Simulation summary

- TaC/ZnO(10-10) interface: r2SCAN interface energy -0.21 J/m²
- CoSi2/AlP(001) interface: r2SCAN interface energy 1.32 J/m²
- Y3Si5/Si(100) interface, with C segregation: r2SCAN interface energy 1.11 J/m²
- AuCu3/InGaAs2(001) interface: r2SCAN interface energy 0.86 J/m²
- La3In on c-BN(001): r2SCAN interface energy 2.68 J/m²
- NbSn2/Si(111) interface: r2SCAN interface energy 1.51 J/m²
- TiSb2 on SiGe(110): r2SCAN interface energy 0.96 J/m²
- HfNi2Ga on Ga2AsP(110): r2SCAN interface energy 0.85 J/m²
- ErPt2/diamond(110) interface: r2SCAN interface energy 4.20 J/m²
- PtSi/Si(111) interface, with Te segregation: r2SCAN interface energy 0.92 J/m²
- V3Ir/AlGaN2(000-1) interface: r2SCAN interface energy 1.17 J/m²
- YGa2/6H-SiC(0001) interface: r2SCAN interface energy 1.71 J/m²